rev-vdW-DF2 run on CF2 adsorbate on the clean (110) surface of molybdenum, adsorbed as the whole molecule, 0.89 per square nanometre (remark: at best metastable, as a reacted form is lower in r2SCAN+rVV10) finished: shortest bond from adsorbate C to surface Mo = 2.07 Å